Computed values

| Compound | Space group | System | Functional | Remark | Surface energy σ [J m-2] | experiment |
|---|---|---|---|---|---|---|
| Au-Al-Ga compound AuAlGa | F-43m, cubic | (110) surface, 10.6 Å thin film | PBEsol+D3(BJ) | doubtful: it includes the strain energy of another functional's geometry | 1.59 | - |
| thallium yttrium sulfide TlYS2 | R-3m, rhombohedral | (11-20) surface, 4.0 Å thin film | LDA | doubtful: it includes the strain energy of another functional's geometry | 0.62 | - |
| Ga2AlAs3 | P3m1 | (11-20) surface, 4.0 Å film | PBE+D3(BJ) | doubtful: it includes the strain energy of another functional's geometry | 0.72 | - |
| B1 YS | - | (001) surface, 16.4 Å thin film | PET-OMat-S (machine-learned potential) | - | 0.44 | - |
| CaC2-type BaO2 | - | (001) surface, 10.1 Å thin film | MACE-MPA-0 (machine-learned potential) | - | 0.40 | - |
| Mg-Ag-Al compound MgAg2Al | Fm-3m, cubic | (110) surface, 6.9 Å thin film | EAM (force field) | - | 0.78 | - |
| fcc Pd | - | (001) surface, 9.8 Å thin film | PET-OMat-S (machine-learned potential) | - | 1.48 | Pd (fcc, Fm-3m): mean surface energy = 2.1 J/m² |
| titanium platinum silicide TiPtSi | F-43m, cubic | (110) surface, 8.3 Å thin film | GGA-PBE | - | 2.07 | - |
| tantalum niobium carbide Ta2Nb4C3 | C2/m, monoclinic | (110) surface, 5.9 Å thin film | LDA | - | 3.38 | - |
| platinum palladium telluride PtPdTe4 | P2_1/c, monoclinic | (001) surface, 6.6 Å thin film | SevenNet-l3i5 (machine-learned potential) | - | 0.12 | - |
| ordered GaSe0.5S0.5 | Pmn2_1, orthorhombic | (100) surface, 9.3 Å thin film | GGA-PBEsol | - | 0.59 | - |
| Li-Hg compound LiHg3 | P6_3/mmc, hexagonal | (0001) surface, 9.4 Å thin film | SevenNet-l3i5 (machine-learned potential) | - | 0.17 | - |